We ran r2SCAN on the Cl(O)–Ge(Al) center in corundum (aluminum oxide) (q = -2) and found that its Al Bader charge (one atom, 3.2 Å from the defect center) is 2.50 e, its Al Bader charge (one atom, 3.6 Å from the defect center) is 2.41 e, its q_Bader(O) averaged over 2 atoms 3.6 Å from the defect center is -1.67 e, its O Bader charge (one atom, 3.8 Å from the defect center) is -1.68 e, its O Bader charge (one atom, 4.1 Å from the defect center) is -1.69 e and its O Bader charge (one atom, 5.0 Å from the defect center) is -1.67 e.